* SrSnTe2 [P4/mmm]: r²SCAN+rVV10 average electron effective mass 0.17 m₀